Task: estimate the r²SCAN+U result for TlCeIn₂Cl₆ (space group R3).
Answer: Ce magnetic moment 0.99 μ_B

Task: estimate the r²SCAN+U result for K₂CePuO₄ (space group P2/m).
Answer: Ce magnetic moment 0.94 μ_B and Pu magnetic moment 4.43 μ_B

Q: What does DFT-r2SCAN give for Pd12Pt3Au (space group P4/mmm)?
A: The Au magnetic moment is 0.05 μ_B.

Q: What does DFT-r2SCAN give for MnPtCuGa (space group F4̄3m)?
A: The Mn magnetic moment is 3.90 μ_B, the Pt magnetic moment is 0.14 μ_B and the Ga magnetic moment is -0.04 μ_B.

Task: estimate the DFT-r2SCAN result for TiCoNiPt (space group Pmmm).
Answer: Ti magnetic moment -0.41 μ_B, Co magnetic moment 1.23 μ_B, Ni magnetic moment 0.28 μ_B and Pt magnetic moment 0.09 μ_B

Q: What does r²SCAN+U give for MgCoSn₂V₃(PO₄)₆ (space group P1)?
A: The Co magnetic moment is 2.60 μ_B.

Task: estimate the DFT-r2SCAN result for VMn2Pd9 (space group P4/mmm).
Answer: V magnetic moment -1.66 μ_B and Mn magnetic moment 4.16 μ_B

Q: What does DFT-r2SCAN give for Sc₄GaBiO (space group Cmcm)?
A: The Ga magnetic moment is -0.05 μ_B.

Task: estimate the DFT-r2SCAN result for Ti₂Ni₅Rh (space group Pbam).
Answer: Ti magnetic moment -0.08 μ_B and Rh magnetic moment 0.09 μ_B

Q: What does DFT-r2SCAN give for Sr₂PtScO₆ (space group C2/m)?
A: The Pt magnetic moment is 0.33 μ_B.

Task: estimate the DFT-r2SCAN result for CeIr2Zn20 (space group Fd-3m).
Answer: Ce magnetic moment 0.78 μ_B

Q: What does r²SCAN+U give for Ac₃CuMn₂O₉ (space group P3̄m1)?
A: The Cu magnetic moment is -0.49 μ_B and the Mn magnetic moment is 2.93 μ_B.